Relaxed structures from a DFT study of these cases:
- an O vacancy with added 2 H near the interface of amorphous ZrO2 on amorphous Al2O3
- an O vacancy near the interface of amorphous ZrO2 on amorphous Al2O3

They can include metastable forms and reference structures, such as a clean host or a free molecule. Learned potentials proposed many of the starting structures, and made any amorphous part.

A periodic cell (Al52H2O157Zr40, charge +2), relaxed in HSE06:
251
Lattice="11 0 0 0 11 0 0 0 23.5601" pbc="T T T"
Al 3.257 7.142 0.126
O 0.683 4.512 0.158
Zr 10.998 6.56 0.174
Zr 4.6 2.225 0.434
Zr 1.091 9.468 0.39
O 9.591 3.083 0.532
O 7.084 7.279 0.452
O 2.283 0.146 0.601
O 3.717 5.417 0.579
Zr 8.113 1.787 0.829
O 10.069 8.28 1.055
Zr 8.023 8.904 1.06
Zr 4.457 9.98 1.084
O 1.626 7.571 1.293
O 8.556 10.937 1.431
O 4.348 7.764 1.468
O 7.397 5.015 1.578
O 0.836 1.944 1.683
O 6.294 9.8 1.758
Zr 5.324 5.759 1.901
O 4.341 1.041 2
O 4.975 3.639 2.015
O 10.197 5.851 2.111
Zr 10.991 3.807 2.159
O 0.714 9.839 2.376
O 6.964 1.611 2.623
Zr 2.047 0.576 2.771
O 3.295 9.843 2.752
O 1.607 4.324 3.066
Zr 10.642 8.082 3.051
O 8.485 8.942 3.114
Zr 2.988 7.909 3.303
Zr 8.293 5.361 3.364
O 3.937 6.116 3.397
O 6.659 6.711 3.37
Zr 7.434 10.764 3.415
Zr 5.173 2.345 3.59
O 9.479 3.606 3.561
O 1.244 7.123 3.915
O 3.3 1.534 4.129
O 9.035 0.727 4.23
O 6.963 3.945 4.202
O 9.395 6.97 4.382
O 0.963 0.73 4.468
O 6.06 9.607 4.472
Zr 2.695 4.918 4.581
O 4.426 3.856 4.708
Zr 7.466 7.949 4.873
Zr 8.354 2.516 5.003
O 10.892 8.975 4.96
O 6.446 1.518 5.214
O 3.473 8.321 5.256
Zr 10.396 10.832 5.525
O 1.798 3.359 5.626
O 7.532 6.005 5.703
O 8.486 9.647 5.667
Zr 2.328 1.39 5.964
Zr 5.879 4.718 5.96
Zr 10.925 7.151 6.031
O 1.619 5.897 6.085
Zr 4.813 9.492 6.152
O 10.036 1.966 6.275
O 10.217 5.178 6.272
O 4.137 0.449 6.388
O 4.197 5.869 6.379
O 7.727 3.497 6.684
O 6.508 8.354 6.658
O 1.28 10.866 6.772
O 4.904 3.309 7.223
Zr 0.739 4.111 7.159
Zr 5.797 1.483 7.415
O 1.137 8.099 7.403
Zr 8.524 5.27 7.505
Zr 2.95 6.943 7.465
O 9.437 7.304 7.649
Zr 7.83 9.727 7.575
O 9.932 10.47 7.59
O 7.805 0.832 7.66
O 1.626 2.331 7.925
O 5.844 10.399 7.931
O 6.46 5.348 7.951
O 3.793 8.745 7.97
Zr 9.592 1.616 8.248
O 10.059 3.724 8.403
Zr 0.754 9.872 8.436
O 1.54 5.513 8.46
Zr 5.153 4.323 9.031
O 4.144 1.093 9.065
O 6.249 2.53 9.203
O 4.031 6.144 9.369
O 0.032 0.736 9.528
O 8.665 5.576 9.526
O 8.402 9.238 9.48
Zr 4.342 10.079 9.498
O 2.238 10.482 9.73
Zr 2.24 1.785 9.812
O 3.264 3.67 9.754
Zr 9.498 7.426 9.88
O 8.993 2.183 10.117
O 0.132 8.691 10.051
O 5.765 8.456 10.174
Zr 2.108 5.308 10.31
O 0.875 3.692 10.626
Zr 9.663 4.062 10.582
O 2.312 7.319 10.639
O 5.838 10.906 10.757
Zr 5.501 1.839 10.923
Zr 4.414 7.358 11.037
O 5.563 4.189 11.089
O 10.697 6.066 11.072
Zr 7.333 9.587 11.192
O 3.664 9.195 11.395
Zr 10.184 0.876 11.461
O 3.635 1.658 11.499
O 8.367 7.722 11.528
Zr 1.549 8.996 11.624
O 1.267 1.438 11.783
O 8.259 0.272 11.898
O 8.372 4.521 12.109
O 10.193 2.753 12.249
Al 6.732 4.058 12.345
O 3.327 5.769 12.318
H 6.044 6.779 12.334
O 10.917 10.097 12.313
Al 0.892 3.193 12.376
O 6.657 2.29 12.569
H 3.948 5.087 12.599
Al 10.812 6.282 12.851
Al 2.713 1.258 12.961
Al 7.575 7.282 13.12
O 1.164 7.46 13.092
O 0.697 4.797 13.226
O 7.064 9.057 13.151
Al 8.04 1.401 13.434
O 2.083 10.467 13.376
O 2.208 2.928 13.567
O 9.16 6.35 13.695
O 9.763 0.785 13.831
O 4.181 0.691 13.908
Al 2.691 6.644 13.905
O 6.688 4.766 13.957
O 3.56 8.207 14.11
Al 0.26 10.698 14.056
Al 8.489 4.645 14.177
O 8.597 2.878 14.414
Al 3.522 10.019 14.406
O 6.959 0.504 14.578
O 4.393 5.933 14.675
Al 6.886 9.719 14.768
Al 1.486 4.066 14.868
O 6.788 7.331 14.907
Al 5.409 1.265 15.002
O 0.81 1.208 15.057
Al 10.156 2.145 15.055
Al 4.936 7.603 15.183
Al 5.489 4.725 15.26
O 1.938 5.805 15.303
O 5.191 9.566 15.348
O 10.776 9.671 15.411
O 5.258 2.976 15.461
O 10.765 3.865 15.473
O 8.194 9.232 15.839
O 8.396 5.247 15.981
O 2.94 10.691 15.952
Al 8.188 7.368 16.117
Al 2.116 1.285 16.244
O 2.317 3.146 16.198
O 9.957 7.111 16.403
O 9.589 1.254 16.483
Al 9.307 10.455 16.546
Al 10.187 5.2 16.634
Al 0.033 8.487 16.702
O 5.164 0.9 16.792
O 4.412 7.533 16.857
Al 2.14 6.214 17.044
O 5.843 4.884 17.066
Al 4.315 10.294 17.105
Al 5.466 2.604 17.244
O 1.606 7.916 17.349
O 7.212 2.85 17.539
Al 7.635 4.657 17.527
O 0.63 5.497 17.587
O 7.362 7.213 17.703
O 7.994 0.02 17.825
Al 8.502 1.693 17.766
O 10.325 9.734 17.824
O 2.473 1.494 17.942
Al 2.51 3.345 17.982
Al 5.654 7.757 18.043
O 9.5 4.339 18.094
O 3.159 5.19 18.059
O 5.602 9.53 18.165
O 3.023 10.065 18.408
O 4.373 3.163 18.546
Al 4.864 5.042 18.632
Al 2.14 8.659 18.884
Al 6.997 10.219 18.986
O 1.128 3.537 19.141
O 9.095 2.067 19.347
Al 0.108 5.047 19.274
O 7.572 5.118 19.262
O 5.305 6.651 19.353
Al 10.671 10.38 19.44
Al 2.65 0.489 19.479
Al 7.998 6.926 19.484
O 9.733 6.802 19.678
O 0.834 0.629 19.771
Al 8.766 3.839 19.794
O 7.661 8.8 19.752
O 0.659 8.976 19.822
O 1.115 6.228 20.194
O 3.016 7.924 20.195
O 6.665 0.44 20.285
Al 0.966 2.311 20.409
O 5.263 4.467 20.415
O 2.724 2.013 20.455
Al 3.928 3.24 20.618
Al -0.001 7.544 20.609
O 9.405 10.786 20.57
Al 8.227 1.295 20.738
O 10.217 4.223 20.748
O 3.703 10.633 20.787
O 7.783 3.048 21.066
Al 2.667 6.317 21.053
Al 5.672 6.083 21.18
O 7.246 6.919 21.204
O 2.937 4.531 21.389
Al 3.929 8.873 21.418
Al 5.236 0.269 21.462
Al 7.214 8.649 21.465
O 5.02 2.241 21.619
O 5.636 9.359 21.68
Al 6.341 3.447 21.884
O 4.288 6.955 21.957
O 0.418 2.412 22.114
O 0.035 8.056 22.31
Al 9.493 10.632 22.326
O 8.44 1.021 22.502
Al 10.307 3.85 22.571
O 6.318 5.057 22.595
O 8.369 9.305 22.611
O 1.918 6.357 22.701
O 9.378 5.494 22.953
O 3.094 8.929 23.082
O 0.031 10.949 23.075
O 5.047 0.332 23.235
Al 2.454 4.549 23.154
Al 1.232 1.534 23.513
O 6.546 2.678 23.531
O 2.732 2.774 23.464
Al 7.698 5.718 23.492

A periodic cell (Al52H2O157Zr40, charge +2), relaxed in HSE06:
251
Lattice="11 0 0 0 11 0 0 0 23.5601" pbc="T T T"
Al 3.253 7.14 0.122
O 0.68 4.513 0.166
Zr 10.991 6.561 0.173
Zr 4.595 2.23 0.441
O 7.091 7.291 0.436
Zr 1.09 9.469 0.399
O 9.59 3.082 0.539
O 2.28 0.149 0.602
O 3.708 5.416 0.582
Zr 8.109 1.79 0.838
O 10.074 8.284 1.059
Zr 8.026 8.909 1.061
Zr 4.459 9.98 1.079
O 1.623 7.565 1.296
O 8.551 10.941 1.432
O 4.346 7.759 1.465
O 7.385 5.026 1.576
O 0.838 1.949 1.687
O 6.294 9.802 1.758
Zr 5.308 5.758 1.913
O 4.336 1.05 2.007
O 4.965 3.645 2.022
O 10.19 5.854 2.113
Zr 10.988 3.808 2.167
O 0.722 9.832 2.388
O 6.958 1.618 2.64
O 3.293 9.849 2.732
Zr 2.051 0.58 2.773
O 1.592 4.325 3.094
Zr 10.64 8.072 3.058
O 8.487 8.941 3.114
Zr 2.978 7.916 3.289
Zr 8.285 5.365 3.36
O 3.928 6.121 3.412
O 6.65 6.719 3.371
Zr 7.43 10.761 3.421
Zr 5.166 2.36 3.602
O 9.465 3.613 3.558
O 1.24 7.105 3.934
O 3.304 1.537 4.141
O 9.036 0.74 4.197
O 6.942 3.95 4.193
O 9.388 6.967 4.383
O 0.957 0.75 4.46
O 6.055 9.606 4.467
Zr 2.67 4.945 4.605
O 4.412 3.881 4.718
Zr 7.465 7.957 4.865
Zr 8.333 2.512 4.989
O 10.88 8.975 4.962
O 6.433 1.516 5.235
O 3.48 8.366 5.198
Zr 10.384 10.847 5.511
O 8.461 9.689 5.648
O 1.798 3.379 5.654
O 7.525 6.006 5.693
Zr 2.323 1.402 5.967
Zr 5.875 4.739 5.954
Zr 10.934 7.164 6.041
O 1.63 5.915 6.14
Zr 4.803 9.486 6.146
O 9.985 1.936 6.262
O 10.239 5.189 6.293
O 4.132 0.455 6.416
O 4.191 5.866 6.48
O 6.509 8.353 6.65
O 7.708 3.506 6.672
O 1.254 10.883 6.755
O 4.88 3.296 7.218
Zr 0.768 4.136 7.214
Zr 5.785 1.475 7.448
O 1.13 8.104 7.431
Zr 8.527 5.273 7.484
Zr 2.918 6.919 7.591
O 9.419 7.335 7.619
Zr 7.824 9.724 7.57
O 9.914 10.473 7.583
O 7.771 0.841 7.723
O 1.648 2.332 7.936
O 5.839 10.387 7.935
O 6.459 5.342 7.951
O 3.797 8.74 7.964
Zr 9.584 1.605 8.246
O 10.059 3.703 8.389
Zr 0.752 9.892 8.432
O 1.579 5.48 8.528
Zr 5.082 4.335 8.952
O 4.211 1.114 9.088
O 6.229 2.663 9.302
O 4.05 6.133 9.425
O 0.02 0.736 9.525
O 8.698 5.589 9.486
O 8.376 9.214 9.473
Zr 4.334 10.061 9.489
O 2.258 10.543 9.659
Zr 2.226 1.8 9.829
O 3.273 3.676 9.82
Zr 9.504 7.435 9.862
O 0.089 8.739 10.049
O 8.982 2.168 10.108
O 5.744 8.462 10.224
Zr 2.1 5.336 10.457
O 2.279 7.408 10.453
O 0.882 3.656 10.619
Zr 9.659 4.049 10.553
O 5.83 10.886 10.768
Zr 5.47 1.779 10.926
O 10.735 6.048 11.047
Zr 4.333 7.378 11.088
Zr 7.322 9.544 11.196
O 5.414 4.282 11.289
O 3.601 9.229 11.407
Zr 10.161 0.865 11.454
O 3.614 1.64 11.514
O 8.409 7.713 11.537
Zr 1.503 8.973 11.636
H 4.614 4.657 11.735
O 1.247 1.404 11.782
O 8.237 0.26 11.894
O 8.318 4.523 11.977
O 10.174 2.748 12.245
O 3.354 5.817 12.2
H 6.099 6.752 12.346
O 10.887 10.091 12.321
Al 0.879 3.157 12.368
Al 6.756 4.038 12.42
O 6.64 2.285 12.557
Al 10.822 6.257 12.829
Al 2.689 1.222 12.97
O 1.17 7.444 13.027
Al 7.582 7.244 13.116
O 0.737 4.784 13.18
O 7.082 9.031 13.158
Al 8.027 1.377 13.425
O 2.055 10.449 13.397
O 2.17 2.875 13.58
O 9.18 6.279 13.682
O 9.746 0.776 13.833
Al 2.802 6.538 13.811
O 4.173 0.662 13.902
O 6.743 4.752 14.011
O 3.586 8.173 14.069
Al 0.24 10.687 14.06
Al 8.53 4.634 14.285
O 8.585 2.864 14.402
Al 3.511 9.985 14.4
O 6.942 0.49 14.569
O 4.428 5.92 14.673
Al 1.484 4.059 14.848
Al 6.881 9.703 14.767
O 6.807 7.326 14.926
Al 5.391 1.242 15.005
O 0.782 1.188 15.078
Al 10.146 2.132 15.051
Al 4.942 7.589 15.179
Al 5.497 4.707 15.27
O 1.971 5.789 15.252
O 5.186 9.548 15.349
O 10.732 3.891 15.431
O 10.755 9.662 15.412
O 5.256 2.958 15.465
O 8.181 9.243 15.861
O 2.936 10.677 15.948
O 8.406 5.241 16.028
Al 8.178 7.396 16.149
Al 2.103 1.27 16.245
O 2.287 3.134 16.192
O 9.947 7.118 16.413
O 9.572 1.26 16.486
Al 10.193 5.212 16.649
Al 9.303 10.459 16.557
Al 0.034 8.489 16.705
O 5.163 0.884 16.796
O 4.399 7.522 16.854
Al 2.166 6.215 16.997
O 5.85 4.877 17.073
Al 4.306 10.282 17.106
Al 5.468 2.587 17.248
O 1.608 7.911 17.337
O 7.212 2.847 17.551
Al 7.632 4.652 17.554
O 0.656 5.494 17.563
O 7.35 7.218 17.723
O 7.994 0.018 17.843
Al 8.499 1.689 17.783
O 10.329 9.74 17.828
O 2.477 1.487 17.939
Al 2.509 3.342 17.97
O 3.164 5.18 18.03
Al 5.636 7.75 18.048
O 9.527 4.349 18.119
O 5.595 9.523 18.171
O 3.016 10.058 18.409
O 4.371 3.155 18.542
Al 4.857 5.032 18.629
Al 2.135 8.648 18.879
Al 6.988 10.216 18.996
O 1.136 3.533 19.138
Al 0.121 5.04 19.26
O 7.581 5.118 19.278
O 9.097 2.073 19.358
O 5.291 6.641 19.354
Al 10.672 10.38 19.447
Al 2.648 0.485 19.478
Al 7.995 6.934 19.497
O 9.729 6.813 19.678
O 0.833 0.631 19.771
Al 8.781 3.845 19.813
O 7.657 8.804 19.769
O 0.66 8.974 19.821
O 1.117 6.23 20.18
O 3.016 7.924 20.194
O 6.662 0.443 20.291
Al 0.966 2.312 20.413
O 5.261 4.46 20.41
O 2.724 2.009 20.458
Al 3.926 3.236 20.62
Al 10.998 7.543 20.608
O 9.407 10.792 20.577
Al 8.227 1.297 20.747
O 10.235 4.226 20.757
O 3.704 10.632 20.786
O 7.791 3.053 21.08
Al 2.664 6.318 21.051
Al 5.664 6.077 21.179
O 7.236 6.918 21.207
O 2.934 4.531 21.387
Al 3.925 8.874 21.419
Al 5.233 0.272 21.467
Al 7.208 8.646 21.481
O 5.021 2.241 21.622
O 5.63 9.36 21.693
Al 6.341 3.445 21.89
O 4.283 6.953 21.958
O 0.417 2.41 22.118
O 0.03 8.053 22.309
Al 9.492 10.636 22.332
O 8.436 1.024 22.51
Al 10.307 3.848 22.579
O 6.309 5.056 22.595
O 8.371 9.309 22.614
O 1.912 6.356 22.698
O 9.372 5.491 22.956
O 3.089 8.928 23.083
O 0.028 10.948 23.084
O 5.043 0.339 23.239
Al 2.449 4.55 23.152
Al 1.231 1.535 23.517
O 6.542 2.68 23.54
O 2.729 2.776 23.464
Al 7.689 5.723 23.489

A periodic cell (Al52H2O157Zr40, charge +1, net moment 1 μB), relaxed in HSE06:
251
Lattice="11 0 0 0 11 0 0 0 23.5601" pbc="T T T"
Al 3.266 7.139 0.112
O 0.691 4.513 0.155
Zr 0.007 6.562 0.172
Zr 4.606 2.229 0.436
O 7.117 7.29 0.434
Zr 1.101 9.47 0.395
O 9.597 3.085 0.53
O 2.286 0.153 0.59
O 3.723 5.411 0.564
Zr 8.118 1.788 0.829
O 10.092 8.284 1.055
Zr 8.042 8.914 1.062
Zr 4.478 9.977 1.068
O 1.649 7.566 1.272
O 4.37 7.755 1.445
O 8.581 10.943 1.418
O 7.401 5.015 1.579
O 0.843 1.948 1.682
O 6.312 9.808 1.745
Zr 5.322 5.75 1.902
O 4.35 1.041 1.993
O 4.979 3.636 2.012
O 10.207 5.857 2.107
Zr 10.996 3.814 2.167
O 0.728 9.83 2.379
O 6.966 1.608 2.604
O 3.297 9.844 2.703
Zr 2.056 0.575 2.767
O 1.604 4.329 3.075
Zr 10.643 8.069 3.062
O 8.5 8.945 3.11
Zr 2.988 7.907 3.265
Zr 8.283 5.357 3.378
O 3.934 6.105 3.379
O 6.659 6.714 3.359
Zr 7.447 10.772 3.43
Zr 5.18 2.338 3.595
O 9.478 3.609 3.56
O 1.249 7.112 3.901
O 3.305 1.527 4.122
O 9.058 0.738 4.215
O 6.956 3.939 4.201
O 9.391 6.962 4.381
O 6.078 9.599 4.445
O 0.971 0.723 4.464
Zr 2.698 4.929 4.597
O 4.424 3.849 4.707
Zr 7.465 7.955 4.866
Zr 8.353 2.512 5.009
O 10.89 8.962 4.97
O 6.467 1.487 5.175
O 3.491 8.377 5.152
Zr 10.402 10.829 5.525
O 1.802 3.359 5.622
O 8.481 9.671 5.648
O 7.519 6 5.693
Zr 2.328 1.389 5.969
Zr 5.865 4.716 5.97
O 1.616 5.892 6.098
Zr 10.921 7.143 6.051
Zr 4.805 9.498 6.133
O 10.037 1.965 6.274
O 10.207 5.168 6.266
O 4.182 5.881 6.347
O 4.141 0.461 6.376
O 6.516 8.358 6.641
O 7.72 3.499 6.68
O 1.279 10.865 6.773
O 4.891 3.302 7.227
Zr 0.727 4.099 7.16
O 1.145 8.088 7.413
Zr 5.767 1.464 7.464
Zr 8.514 5.265 7.504
Zr 2.949 6.918 7.512
O 9.433 7.299 7.627
Zr 7.825 9.738 7.567
O 9.928 10.471 7.582
O 7.797 0.843 7.661
O 1.624 2.326 7.918
O 3.813 8.727 7.856
O 5.846 10.39 7.928
O 6.441 5.34 7.954
Zr 9.596 1.607 8.25
O 10.045 3.718 8.397
Zr 0.76 9.858 8.448
O 1.476 5.507 8.468
Zr 5.121 4.322 9.047
O 4.108 1.059 9.074
O 6.223 2.52 9.216
O 3.969 6.115 9.326
O 0.044 0.727 9.522
O 8.66 5.576 9.522
O 8.399 9.239 9.462
Zr 4.384 9.938 9.532
Zr 2.279 1.767 9.804
O 3.233 3.664 9.756
O 2.23 10.382 9.778
Zr 9.498 7.434 9.88
O 0.094 8.705 10.038
O 8.997 2.178 10.11
O 5.821 8.492 10.2
Zr 2.071 5.335 10.317
O 0.846 3.713 10.638
Zr 9.659 4.062 10.584
O 2.247 7.347 10.619
O 5.85 10.909 10.767
Zr 5.497 1.82 10.943
Zr 4.374 7.41 11.034
O 5.549 4.197 11.086
O 10.692 6.066 11.073
Zr 7.351 9.594 11.194
Zr 10.194 0.873 11.456
O 3.636 1.69 11.521
O 8.429 7.76 11.543
Zr 1.569 9.031 11.605
O 3.673 9.221 11.583
O 1.273 1.444 11.773
O 8.266 0.293 11.904
O 8.369 4.514 12.116
O 10.185 2.741 12.253
Al 6.716 4.083 12.344
O 3.255 5.781 12.314
H 6.18 6.695 12.305
O 10.916 10.107 12.313
Al 0.881 3.197 12.374
O 6.654 2.306 12.577
H 3.904 5.119 12.58
Al 10.803 6.292 12.851
Al 2.706 1.264 12.967
Al 7.578 7.274 13.101
O 1.144 7.468 13.104
O 7.061 9.051 13.15
O 0.665 4.793 13.241
Al 8.044 1.408 13.433
O 2.06 10.495 13.405
O 2.188 2.928 13.576
O 9.153 6.348 13.703
O 9.761 0.782 13.849
O 4.179 0.694 13.911
Al 2.655 6.66 13.902
O 6.687 4.741 13.978
Al 0.257 10.702 14.061
Al 8.485 4.641 14.173
O 3.513 8.205 14.193
O 8.602 2.877 14.426
Al 3.509 10.019 14.4
O 6.959 0.499 14.576
O 4.388 5.926 14.668
Al 6.881 9.708 14.766
Al 1.475 4.068 14.87
O 6.775 7.338 14.922
Al 5.41 1.259 15.003
O 0.801 1.212 15.08
Al 10.156 2.143 15.066
Al 4.92 7.592 15.194
Al 5.478 4.719 15.259
O 1.932 5.802 15.308
O 5.189 9.569 15.36
O 10.772 9.674 15.416
O 5.247 2.969 15.472
O 10.764 3.86 15.495
O 8.193 9.232 15.841
O 8.398 5.248 15.988
O 2.946 10.703 15.955
Al 8.183 7.366 16.111
Al 2.119 1.29 16.244
O 2.319 3.152 16.201
O 9.954 7.112 16.407
O 9.586 1.253 16.492
Al 9.308 10.454 16.542
Al 10.187 5.202 16.635
Al 0.032 8.486 16.701
O 5.176 0.897 16.801
O 4.407 7.516 16.873
Al 2.144 6.216 17.042
O 5.841 4.88 17.069
Al 4.323 10.291 17.094
Al 5.466 2.601 17.247
O 1.605 7.917 17.349
O 7.212 2.851 17.547
Al 7.634 4.658 17.527
O 0.633 5.501 17.589
O 7.365 7.214 17.707
O 7.992 0.017 17.828
Al 8.498 1.689 17.769
O 10.323 9.732 17.827
O 2.477 1.499 17.945
Al 2.508 3.349 17.981
Al 5.657 7.753 18.044
O 9.506 4.344 18.102
O 3.159 5.189 18.065
O 5.603 9.524 18.169
O 3.027 10.066 18.404
O 4.374 3.163 18.553
Al 4.866 5.043 18.632
Al 2.144 8.661 18.878
Al 6.997 10.216 18.986
O 1.128 3.536 19.143
O 9.101 2.068 19.346
Al 0.107 5.047 19.271
O 7.575 5.12 19.262
O 5.309 6.649 19.356
Al 10.675 10.38 19.439
Al 2.655 0.489 19.473
Al 8.003 6.929 19.482
O 9.738 6.804 19.676
O 0.839 0.627 19.768
Al 8.77 3.841 19.792
O 7.669 8.803 19.756
O 0.665 8.978 19.82
O 1.12 6.229 20.187
O 3.022 7.925 20.188
O 6.669 0.44 20.281
Al 0.971 2.308 20.409
O 5.271 4.467 20.416
O 2.728 2.009 20.457
Al 3.935 3.236 20.607
Al 0.005 7.544 20.606
O 9.412 10.79 20.57
Al 8.231 1.297 20.735
O 10.218 4.225 20.75
O 3.713 10.633 20.779
Al 2.673 6.315 21.043
O 7.782 3.049 21.058
Al 5.681 6.082 21.178
O 7.253 6.92 21.197
O 2.941 4.528 21.376
Al 3.936 8.873 21.411
Al 5.242 0.274 21.457
Al 7.223 8.647 21.471
O 5.027 2.24 21.608
O 5.643 9.358 21.68
Al 6.344 3.45 21.88
O 4.295 6.954 21.948
O 0.422 2.413 22.112
O 0.038 8.053 22.305
Al 9.499 10.639 22.327
O 8.445 1.028 22.496
Al 10.313 3.852 22.573
O 6.329 5.061 22.593
O 8.381 9.311 22.607
O 1.925 6.354 22.688
O 9.386 5.493 22.952
Al 2.459 4.548 23.143
O 3.103 8.93 23.07
O 0.038 10.948 23.072
O 5.055 0.339 23.226
Al 1.237 1.538 23.512
O 6.55 2.68 23.523
O 2.738 2.775 23.456
Al 7.709 5.718 23.498
